Computed values

Q: What does TASK give for interstitial H near the interface of amorphous Al2O3 on SnO(001) (0.0 Å into the SnO layer from interface 1, coordination 1 O (q = +1) and 1 Sn (q = -1)) (remark: one site in one model; shallow levels aren't counted; includes a wider rearrangement of the stack)?
A: The stable charge state at the VBM of SnO is 1 e and the equilibrium charge state with EF at the conduction band edge of SnO is -1 e.